Computed values

## Ba2ZnBi2 [Ibam]
PBE+D4 results
remark: doubtful: it includes the strain energy of another functional's geometry
formation energy from the elements: -0.69 eV atom⁻¹

## La2NiIn5Ga5 [I-4m2]
AM05 results
remark: doubtful: it includes the strain energy of another functional's geometry
formation energy from the elements: -0.30 eV atom⁻¹

## titanium monosilicide (TiSi) [F-43m]
PET-MAD-S 1.6 (machine-learned potential) results
formation energy from the elements: 0.68 eV atom⁻¹
observed: TiSi (orthorhombic, Pnma): formation enthalpy -39.2 kcal/mol

## Y4PN3 [Pm-3m]
DFT-PBE results
formation energy from the elements: -1.43 eV atom⁻¹

## Sn5Ge3 [P-43m]
SevenNet-0 (machine-learned potential) results
formation energy from the elements: 0.04 eV atom⁻¹

## Hf2CN [R-3m]
DFT (LDA) results
formation energy from the elements: -1.64 eV atom⁻¹

## HfWC [Pnma]
DFT-PBEsol results
formation energy from the elements: -0.44 eV atom⁻¹

## ScGaAlN3 [Imm2]
revPBE results
formation energy from the elements: -0.81 eV atom⁻¹

## Cs2AuAlI6 [P4/mmm]
DFT-r2SCAN results
formation energy from the elements: -1.10 eV atom⁻¹

## Ti7C2N5 [C2/m], ordered C2/m structure with 48% unlike-atom pairs
SevenNet-0 (machine-learned potential) results
formation energy from the elements: -1.57 eV atom⁻¹

## Pd2NiPtGe4 [Pm]
DFT-PBEsol results
formation energy from the elements: -0.46 eV atom⁻¹

## V4P [Pm-3m]
DFT-PBEsol results
remark: doubtful
formation energy from the elements: 0.39 eV atom⁻¹

## MnRuCo2Ge2 [P-3m1]
DFT-PBE results
formation energy from the elements: -0.20 eV atom⁻¹

## InAl2B2N5 [R3m]
DFT-r2SCAN results
formation energy from the elements: -0.68 eV atom⁻¹

## AgCuGa2Se4 [I-4]
MACE-MPA-0+D3(BJ) (machine-learned potential) results
formation energy from the elements: -0.44 eV atom⁻¹

## H2NbSbO6 [R-3]
AM05 results
remark: doubtful: it includes the strain energy of another functional's geometry
formation energy from the elements: -1.44 eV atom⁻¹